DFT results

Formula & Symmetry & Method & Remark & Energy of mixing from Li and Ag in the Fm-3m structure [meV/atom] \\
\hline
LiAg3 & Pm-3m & DFT (PBEsol) & doubtful: the cell and its end members may not have kept one structure & -129.4 \\